Calculated properties

DFT-PBE gives tetragonal perovskite calcium manganite a largest spin moment on one atom of 2.541 μB. In experiments on CaMnO3 (perovskite, Pnma), the ordered moment is 2.7 μB (for Mn, 97% of Mn as Mn4+).